Computed values

## trimolybdenum silicide (Pm-3n), substitutional W on the Mo site
DFT-r2SCAN results
partial charge on tungsten from Bader analysis: 0.09 e
μ(W): 0 Bohr magnetons
relaxation volume: 0.4 Å3
shortest tungsten-molybdenum distance: 2.46 Å
shortest tungsten-silicon distance: 2.73 Å

## W_i in CDO (SiCOH), CH3/Si = 2/3, charge state +1, averaged over cells
DFT-r2SCAN results
remark: the glass is a bond-switching model; a saddle is unconfirmed
Q_Bader(W) at the saddle point of the migration path: 1.44 e
M_tot (migration transition state): 2 Bohr magnetons
d_min(W–X), X = any atom, migration saddle point: 1.67 Å
E_strain of the glass (transition state of migration): 7.18 eV

## bare W(110) surface, W atom (bonded to 6 C, and to W of the surface) of intact adsorbed W(CO)6, adsorbate coverage of 0.88 per nm²
r²SCAN on r²SCAN+rVV10 geometries results
remark: partly dissociated, with a bond stretched by over 18%; at best metastable, as a reacted form is lower
ground-state QTAIM charge of W: 1.33 e
net Bader charge of the core-ionized tungsten atom, core-hole charge included: 0.95 e
Bader electrons gained by the adsorbate upon core-hole creation (overestimates the charge transfer): 1.02